DFT results

crystal	space group	theory	largest lasting moment of a d shell in the paramagnet [μB]	largest instantaneous moment of a d shell [μB]	mass enhancement of the quasiparticles
VNbAs2P2	Cm	PBEsol+DMFT	0.081	1.818	1.122
ZrCo2Sb2	I4/mmm, #139	PBEsol+DMFT	0.365	1.355	1.620